Within PBEsol on HSE06 geometries, the mean line of the regular Si atoms inside the amorphous SiO2 in a stack of SiO2/Si(001) (model 4) (remark: one small model of the interface; the frozen core made Si's shifts 12% too large in test molecules) is found to have a σ(ΔE_B) over atoms for Si 2p (initial state) of 0.15 eV.